Calculations on YP3O9 (#9) with DFT (r2SCAN) yield a root-mean-square displacement of yttrium atoms along a at 298 K of 0.082 Å, a r.m.s. amplitude of vibration of yttrium parallel to the b axis at 298 K of 0.090 Å, an rms displacement of Y along c at 298 K of 0.088 Å, a root-mean-square displacement of phosphorus atoms along a at 298 K of 0.090 Å, a r.m.s. amplitude of vibration of phosphorus parallel to the b axis at 298 K of 0.091 Å and an rms displacement of P along c at 298 K of 0.091 Å. Calculations on W3Ca2O8 (#8) with r²SCAN+U yield a root-mean-square displacement of oxygen atoms along a at 298 K of 0.074 Å, a r.m.s. amplitude of vibration of oxygen parallel to the b axis at 298 K of 0.073 Å and an rms displacement of O along c at 298 K of 0.074 Å. Calculations on MgAg2SiSe3S (#8) with DFT (r2SCAN) yield a root-mean-square displacement of sulfur atoms along a at 298 K of 0.109 Å, a r.m.s. amplitude of vibration of sulfur parallel to the b axis at 298 K of 0.143 Å and an rms displacement of S along c at 298 K of 0.112 Å. Calculations on Mg3Te2Se (#9) with r²SCAN+rVV10 yield a root-mean-square displacement of selenium atoms along a at 298 K of 0.120 Å, a r.m.s. amplitude of vibration of selenium parallel to the b axis at 298 K of 0.119 Å and an rms displacement of Se along c at 298 K of 0.119 Å. Calculations on In4CdAs4S (#160) with r²SCAN+rVV10 yield an rms displacement of S along c at 298 K of 0.110 Å and a u_rms of S perpendicular to c at 298 K of 0.118 Å. Calculations on C2H6KN4O4P (#43) with r²SCAN+rVV10 yield a root-mean-square displacement of potassium atoms along a at 298 K of 0.141 Å, a r.m.s. amplitude of vibration of potassium parallel to the b axis at 298 K of 0.160 Å, an rms displacement of K along c at 298 K of 0.146 Å, a root-mean-square displacement of carbon atoms along a at 298 K of 0.115 Å, a r.m.s. amplitude of vibration of carbon parallel to the b axis at 298 K of 0.107 Å and an rms displacement of C along c at 298 K of 0.124 Å. Calculations on TaGaMnO6 (#102) with r²SCAN+U yield an rms displacement of Mn along c at 298 K of 0.048 Å, a u_rms of Mn perpendicular to c at 298 K of 0.055 Å, an rms displacement of Ga along c at 298 K of 0.053 Å, a u_rms of Ga perpendicular to c at 298 K of 0.066 Å, an rms displacement of Ta along c at 298 K of 0.051 Å and a u_rms of Ta perpendicular to c at 298 K of 0.059 Å. Calculations on KAuI4O12 (#1) with DFT (r2SCAN) yield a root-mean-square displacement of iodine atoms along a at 298 K of 0.119 Å, a r.m.s. amplitude of vibration of iodine parallel to the b axis at 298 K of 0.110 Å, an rms displacement of I along c at 298 K of 0.099 Å, a root-mean-square displacement of oxygen atoms along a at 298 K of 0.143 Å, a r.m.s. amplitude of vibration of oxygen parallel to the b axis at 298 K of 0.140 Å and an rms displacement of O along c at 298 K of 0.140 Å. Calculations on SrAg2SnSe2S2 (C2) with r²SCAN+rVV10 yield a root-mean-square displacement of tin atoms along a at 298 K of 0.109 Å, a r.m.s. amplitude of vibration of tin parallel to the b axis at 298 K of 0.103 Å, an rms displacement of Sn along c at 298 K of 0.115 Å, a root-mean-square displacement of selenium atoms along a at 298 K of 0.134 Å, a r.m.s. amplitude of vibration of selenium parallel to the b axis at 298 K of 0.117 Å and an rms displacement of Se along c at 298 K of 0.120 Å. Calculations on CrAgP2Se6 (#5) with r²SCAN+rVV10 yield a root-mean-square displacement of phosphorus atoms along a at 298 K of 0.090 Å, a r.m.s. amplitude of vibration of phosphorus parallel to the b axis at 298 K of 0.090 Å, an rms displacement of P along c at 298 K of 0.108 Å, a root-mean-square displacement of selenium atoms along a at 298 K of 0.105 Å, a r.m.s. amplitude of vibration of selenium parallel to the b axis at 298 K of 0.105 Å and an rms displacement of Se along c at 298 K of 0.119 Å. Calculations on Zn3Mg2SeS4 (#119) with DFT (r2SCAN) yield an rms displacement of S along c at 298 K of 0.100 Å and a u_rms of S perpendicular to c at 298 K of 0.096 Å. With DFT (r2SCAN), we obtain for Ag2BeSiS4 (I-4) an rms displacement of S along c at 298 K of 0.110 Å and a u_rms of S perpendicular to c at 298 K of 0.098 Å. Calculations on VPO4F (#15) with r²SCAN+U yield a root-mean-square displacement of oxygen atoms along a at 298 K of 0.090 Å, a r.m.s. amplitude of vibration of oxygen parallel to the b axis at 298 K of 0.087 Å, an rms displacement of O along c at 298 K of 0.090 Å, a root-mean-square displacement of fluorine atoms along a at 298 K of 0.105 Å, a r.m.s. amplitude of vibration of fluorine parallel to the b axis at 298 K of 0.101 Å and an rms displacement of F along c at 298 K of 0.104 Å. Calculations on CoBF5 (#15) with r²SCAN+U yield a root-mean-square displacement of cobalt atoms along a at 298 K of 0.119 Å, a r.m.s. amplitude of vibration of cobalt parallel to the b axis at 298 K of 0.125 Å, an rms displacement of Co along c at 298 K of 0.095 Å, a root-mean-square displacement of boron atoms along a at 298 K of 0.116 Å, a r.m.s. amplitude of vibration of boron parallel to the b axis at 298 K of 0.123 Å and an rms displacement of B along c at 298 K of 0.132 Å. With DFT (r2SCAN), we obtain for BiInO3 (R3c) an rms displacement of Bi along c at 298 K of 0.081 Å, a u_rms of Bi perpendicular to c at 298 K of 0.088 Å, an rms displacement of In along c at 298 K of 0.078 Å, a u_rms of In perpendicular to c at 298 K of 0.075 Å, an rms displacement of O along c at 298 K of 0.093 Å and a u_rms of O perpendicular to c at 298 K of 0.095 Å. Calculations on GaMnSe3 (#36) with r²SCAN+rVV10 yield a root-mean-square displacement of selenium atoms along a at 298 K of 0.108 Å, a r.m.s. amplitude of vibration of selenium parallel to the b axis at 298 K of 0.117 Å and an rms displacement of Se along c at 298 K of 0.106 Å.